Computed values

HISS run on monoclinic hafnium(IV) oxide, substitutional mercury impurity at the hafnium site, N↑ − N↓ equivalent to 1 μB at q = -1 and 0 μB at q = -2 (remark: the host also self-traps holes; such values missed their lab check) finished: vertical emission energy if radiative (hole capture at charge -2) = 0.90 eV, vertical photoionization energy (hole release from charge -1) = 2.94 eV